r²SCAN on r²SCAN+rVV10 geometries run on Al2O3(0001) (α phase, clean surface), reacted SiCl4 (split into Cl3Si (on Al and O) and Cl (on Al)), coverage 0.73 per nm² (remark: other products may be lower) finished: adsorption-induced vacuum level shift ΔE_vac (relative to the surface without adsorbate) = 0.77 eV